Ti5Ta2Nb (space group Fmm2), neutral Ti vacancy (site 1 of 3), 32-atom cell / HSE06 / density of states N(E) averaged over approximately EF ± 0.4 eV: 0.971 states/eV per atom
Ta₂Ir₆B (space group Fm3̄m, no. 225), hafnium-for-tantalum substitution (Hf_Ta), 1 out of 8 / OFR2 / density of states N(E) averaged over approximately EF ± 0.4 eV: 0.475 states/eV per atom
Y₃Pt₂Zn₉ (space group C2/m, no. 12) / HSE06 / density of states N(E) averaged over approximately EF ± 0.4 eV: 0.383 states/eV per atom
Sr₂Pt₄Zn₃Al (space group P4̄m2, no. 115), copper-for-platinum substitution (Cu_Pt) (site 2 of 3), 5% Cu substitution / vdW-DF3-opt2 / density of states N(E) averaged over approximately EF ± 0.4 eV: 0.362 states/eV per atom
Cu2HgPbS3Se (space group Cm) / PBEsol / density of states N(E) averaged over approximately EF ± 0.4 eV: 0.373 states/eV per atom
Mg₄Zn₃ (space group P6/mmm, no. 191), neutral magnesium vacancy (V_Mg) (14-fold site), 42-atom host supercell / HISS / density of states N(E) averaged over approximately EF ± 0.4 eV: 0.286 states/eV per atom
V₂MoRu (space group P4/mmm, no. 123) / r2SCAN+SOC / density of states N(E) averaged over approximately EF ± 0.4 eV: 0.613 states/eV per atom
Ir₈Pt (space group I4/mmm, no. 139), neutral oxygen at an interstitial site (Oᵢ), 27-atom host supercell / PBEsol / density of states N(E) averaged over approximately EF ± 0.4 eV: 0.979 states/eV per atom
LiIrF₆ (space group R3̄, no. 148), calcium-for-lithium substitution (Ca_Li), 1 out of 4 / AM05 / density of states N(E) averaged over approximately EF ± 0.4 eV: 0.664 states/eV per atom / electron spin polarization in an energy window around EF: -47.00 % / net μ_spin per cell: 5.129 Bohr magnetons / largest local magnetic moment (spin contribution): 1.064 Bohr magnetons
Ir₃Rh₂ (space group I4/mmm, no. 139), cobalt-for-rhodium substitution (Co_Rh), 1 out of 10 / HSEsol / density of states N(E) averaged over approximately EF ± 0.4 eV: 0.745 states/eV per atom / electron spin polarization in an energy window around EF: 0.11 % / largest local magnetic moment (spin contribution): 2.380 Bohr magnetons
RhNi5Cu6 (space group P2/m) / HSE06 / density of states N(E) averaged over approximately EF ± 0.4 eV: 0.273 states/eV per atom
Rh3CuAl2 (space group P4/mmm), Si substituting for Al, 1 in 8 / PBEsol / density of states N(E) averaged over approximately EF ± 0.4 eV: 0.520 states/eV per atom
Pt₆Pd₂B (space group Fm3̄m, no. 225), copper-for-platinum substitution (Cu_Pt), 1 out of 24 / HSE06 / density of states N(E) averaged over approximately EF ± 0.4 eV: 0.863 states/eV per atom
anti-Th3P4-type Yb₄As₃, neutral xenon at an interstitial site (Xeᵢ), 28-atom host supercell / r2SCAN / density of states N(E) averaged over approximately EF ± 0.4 eV: 0.350 states/eV per atom
V₅Sn (space group Cmmm, no. 65) / TM / density of states N(E) averaged over approximately EF ± 0.4 eV: 0.959 states/eV per atom
Pt₃AuZn₂ (space group P4/mmm, no. 123) / optPBE-vdW / density of states N(E) averaged over approximately EF ± 0.4 eV: 0.338 states/eV per atom
NbRu5NiAl5 (space group I-4m2), neutral Al vacancy (site 3 of 3), 24-atom cell / optB86b-vdW / density of states N(E) averaged over approximately EF ± 0.4 eV: 0.638 states/eV per atom
SrIrO₃ (space group P6₃mc, no. 186) / rSCAN / density of states N(E) averaged over approximately EF ± 0.4 eV: 0.420 states/eV per atom
Y₅Ru₂Ga (space group Fmmm, no. 69), germanium-for-gallium substitution (Ge_Ga), 1 out of 4 / r2SCAN / density of states N(E) averaged over approximately EF ± 0.4 eV: 0.736 states/eV per atom
MoIr₇ (space group Fm3̄m, no. 225) / LDA / density of states N(E) averaged over approximately EF ± 0.4 eV: 0.802 states/eV per atom
NaIn₃ (space group Pm3̄m, no. 221) / HSE06 (remark: doubtful) / density of states N(E) averaged over approximately EF ± 0.4 eV: 0.352 states/eV per atom
Ru₂Co₃Al₅ (space group P4/mmm, no. 123) / GAM / density of states N(E) averaged over approximately EF ± 0.4 eV: 0.605 states/eV per atom
BaSrAu₄ (space group P6/mmm, no. 191), neutral strontium vacancy (V_Sr), 24-atom host supercell / r2SCAN / density of states N(E) averaged over approximately EF ± 0.4 eV: 0.258 states/eV per atom
W₃MoSi₈ (space group P4/mmm, no. 123), titanium-for-molybdenum substitution (Ti_Mo), 1 out of 4 / BEEF-vdW / density of states N(E) averaged over approximately EF ± 0.4 eV: 0.180 states/eV per atom